Calculated properties

Within r²SCAN, Al2SSe2 (space group Cc) (-2% biaxial strain in the (010) plane) is found to have a longest center-to-vertex distance in the Se coordination polyhedron of 2.432 Å and a lattice strain perpendicular to the (010) planes of 1.193 %. WMo₂Se₆ (space group No. 8) (at 0.5 GPa) was studied in HSE06+D3, where its longest center-to-vertex distance in the Se coordination polyhedron equals 2.508 Å and its relative volume change equals -1.604 %. SrCu2SiS3Se (space group P1) (+1.6% biaxial strain in the (001) plane) was studied in r²SCAN, where its longest center-to-vertex distance in the Se coordination polyhedron equals 2.378 Å and its lattice strain perpendicular to the (001) planes equals -1.313 %. Sn₃TiSe₈ (space group No. 10) (+1.2% uniaxial strain along [100]) was studied in r2SCAN+D3(BJ), where its longest center-to-vertex distance in the Se coordination polyhedron equals 2.755 Å and its mean transverse strain ε_trans equals -0.407 %. Within r2SCAN+D3(BJ), ordered Sn₀.₅Ge₀.₅Se₂ (space group No. 12) (+1.5% biaxial strain in the (100) plane) is found to have a longest center-to-vertex distance in the Se coordination polyhedron of 2.714 Å and a lattice strain perpendicular to the (100) planes of -1.393 %. HgCu₂SiSeS₂Te (space group No. 8) (-1% uniaxial strain along [100]) was studied in HSE06, where its longest center-to-vertex distance in the Se coordination polyhedron equals 2.603 Å and its mean transverse strain ε_trans equals 0.276 %. Within rVV10, elemental selenium (space group No. 12) (at 2 GPa) is found to have a longest center-to-vertex distance in the Se coordination polyhedron of 2.376 Å and a relative volume change of -9.182 %. Within r²SCAN, CdBe2S2Se (space group Imm2) (-1.6% uniaxial strain along [100]) is found to have a longest center-to-vertex distance in the Se coordination polyhedron of 2.239 Å and a mean transverse strain ε_trans of 0.343 %. SnK₂Se₃ (space group No. 2) (-0.5% biaxial strain in the (001) plane) was studied in r²SCAN, where its longest center-to-vertex distance in the Se coordination polyhedron equals 2.623 Å and its lattice strain perpendicular to the (001) planes equals 0.443 %. Within HSE06+D3, SiSe2 (space group Ibam) (at 4 GPa) is found to have a longest center-to-vertex distance in the Se coordination polyhedron of 2.258 Å and a relative volume change of -20.82 %. ZrIr2SSe5 (space group Cm) (at 3 GPa) was studied in r2SCAN+rVV10, where its longest center-to-vertex distance in the Se coordination polyhedron equals 2.666 Å and its relative volume change equals -6.379 %. Within PBEsol, SnGeSSe (space group No. 59) is found to have a longest center-to-vertex distance in the Se coordination polyhedron of 2.893 Å. Within r²SCAN, HgAg₂SiSe₃Te (space group No. 8) (+0.75% biaxial strain in the (001) plane) is found to have a longest center-to-vertex distance in the Se coordination polyhedron of 2.789 Å and a lattice strain perpendicular to the (001) planes of -1.031 %. Within rVV10, Sn2TaSe4Te2 (space group C2/m) (+0.5% biaxial strain in the (001) plane) is found to have a longest center-to-vertex distance in the Se coordination polyhedron of 2.867 Å and a lattice strain perpendicular to the (001) planes of -0.562 %. Within r²SCAN, ZrMgNa₂Se₄ (space group No. 10) (+0.5% biaxial strain in the (010) plane) is found to have a longest center-to-vertex distance in the Se coordination polyhedron of 3.039 Å and a lattice strain perpendicular to the (010) planes of -0.244 %. InSbSe₃ (space group No. 36) (-3% uniaxial strain along [100]) was studied in r2SCAN+D3(BJ), where its longest center-to-vertex distance in the Se coordination polyhedron equals 3.123 Å and its mean transverse strain ε_trans equals 1.240 %. CdZnMg₂Se₄ (space group No. 8) (+2% biaxial strain in the (010) plane) was studied in r²SCAN, where its longest center-to-vertex distance in the Se coordination polyhedron equals 2.682 Å and its lattice strain perpendicular to the (010) planes equals -1.642 %. Cu2InGaSe2S2 (space group Fmm2) (-0.75% uniaxial strain along [010]) was studied in r²SCAN, where its longest center-to-vertex distance in the Se coordination polyhedron equals 2.586 Å and its mean transverse strain ε_trans equals 0.225 %. Within r2SCAN+D3(BJ), BiSbSTeSe (space group Cm) (-1% biaxial strain in the (100) plane) is found to have a longest center-to-vertex distance in the Se coordination polyhedron of 3.120 Å and a lattice strain perpendicular to the (100) planes of 1.050 %. ZnCd₃Se₃Te (space group No. 8) (at 3 GPa) was studied in HSE06, where its longest center-to-vertex distance in the Se coordination polyhedron equals 2.645 Å and its relative volume change equals -5.345 %. Within r²SCAN, CuYBaSe₃ (space group No. 63) is found to have a longest center-to-vertex distance in the Se coordination polyhedron of 2.829 Å. ScGeSe3 (space group Cmc21) (+1% biaxial strain in the (010) plane) was studied in r2SCAN+rVV10, where its longest center-to-vertex distance in the Se coordination polyhedron equals 3.049 Å and its lattice strain perpendicular to the (010) planes equals -0.805 %. Within HSE06, ZrLiNaSe₃ (space group No. 12) (-0.8% biaxial strain in the (001) plane) is found to have a longest center-to-vertex distance in the Se coordination polyhedron of 2.943 Å and a lattice strain perpendicular to the (001) planes of 0.484 %. Within HSE06+D3, indium(II) selenide (space group No. 12) (-1.5% uniaxial strain along [001]) is found to have a longest center-to-vertex distance in the Se coordination polyhedron of 2.672 Å and a mean transverse strain ε_trans of 0.205 %. Within HSE06, Zn₂Cd₃Se₄Te (space group No. 8) (at 2 GPa) is found to have a longest center-to-vertex distance in the Se coordination polyhedron of 2.644 Å and a relative volume change of -3.524 %. Within r²SCAN, ZnHg₂SeTe₂ (space group No. 44) (at 1.5 GPa) is found to have a longest center-to-vertex distance in the Se coordination polyhedron of 2.677 Å and a relative volume change of -2.970 %. Within r²SCAN, ZnInScSe₃ (space group No. 63) (+2% biaxial strain in the (010) plane) is found to have a longest center-to-vertex distance in the Se coordination polyhedron of 2.824 Å and a lattice strain perpendicular to the (010) planes of -1.607 %. Within r²SCAN, Cu2CdSnSeTe3 (space group Cm) (+3% uniaxial strain along [010]) is found to have a longest center-to-vertex distance in the Se coordination polyhedron of 2.693 Å and a mean transverse strain ε_trans of -0.914 %. Within HSE06, TiCs₂Se₃ (space group No. 63) (-1% biaxial strain in the (010) plane) is found to have a longest center-to-vertex distance in the Se coordination polyhedron of 2.518 Å and a lattice strain perpendicular to the (010) planes of 0.757 %. AgY₂NaSe₄ (space group No. 10) (-1% uniaxial strain along [010]) was studied in HSE06, where its longest center-to-vertex distance in the Se coordination polyhedron equals 3.001 Å and its mean transverse strain ε_trans equals 0.298 %. Hf2TiSe3S3 (space group P1) (at 6 GPa) was studied in r2SCAN+D3(BJ), where its longest center-to-vertex distance in the Se coordination polyhedron equals 2.628 Å and its relative volume change equals -11.26 %. ordered TiS₀.₅Se₁.₅ (space group No. 6) (-1.5% uniaxial strain along [100]) was studied in rVV10, where its longest center-to-vertex distance in the Se coordination polyhedron equals 2.603 Å and its mean transverse strain ε_trans equals 0.202 %.